First-principles data

PBE gives CdCO3 [Pnma, No. 62] a theoretical minimum direct energy gap of 2.201 eV.
vdW-DF-C09 predicts that ordered Ga0.125Al0.875N [P4/mmm, No. 123] has a theoretical minimum direct energy gap of 3.250 eV.